According to r2SCAN meta-GGA, TaNb2Os3Rh6 (C2/m) has a mean distance from Ta to its 12 nearest neighbours of 2.742 Å and a mean distance from Nb to its 12 nearest neighbours of 2.743 Å.
According to r2SCAN meta-GGA, ordered Ta0.25Nb0.75Pd2 (C2/m) has a mean distance from Ta to its 12 nearest neighbours of 2.800 Å and a mean distance from Nb to its 12 nearest neighbours of 2.802 Å.
According to r2SCAN meta-GGA, Ta2NbRu3Ni3Cu3 (P-1) has a mean distance from Ta to its 12 nearest neighbours of 2.657 Å.
According to r2SCAN meta-GGA, ordered Ta1.5Nb0.5Au3 (Amm2) has a mean distance from Ta to its 12 nearest neighbours of 2.892 Å.